We ran PBE on Heusler ZnCo2Ge (with the lattice vectors of FeCo2Ge) (remark: without LO-TO splitting) and found that its top optical phonon is 238 cm-1.
We ran r2SCAN on a two-dimensional structure of CrTaSe4 and found that its net moment is 0.48 μB/atom.
When SnWO5 (C2, #5) is calculated with r2SCAN, the volume is 11.9 Å³/atom.
We ran MACE-MPA-0 (machine-learned potential) on NbW2Al6 (C222, #21) (remark: without LO-TO splitting) and found that its top optical phonon is 326 cm-1.
We ran GFN1-xTB (tight binding) on ordered AlP0.25As0.75 (Amm2, #38) ([001]–[010] shear strain: +3.6%) (remark: without LO-TO splitting) and found that its top optical phonon is 398 cm-1.
We ran r2SCAN on ZrVC2 (C2/m) (+1.6% uniaxial strain along [100]) (remark: doubtful) and found that its shortest distance from C to its first shell of neighbours is 2.155 Å.
We ran PBEsol on ordered Ba0.5Ca0.5ZrO3 (P4/mmm, #123) and found that its bulk modulus is 164 GPa.
We ran MACE-MPA-0 (machine-learned potential) on YAlSi2O7 (C2/m, #12) and found that its energy of formation is -3.20 eV/atom.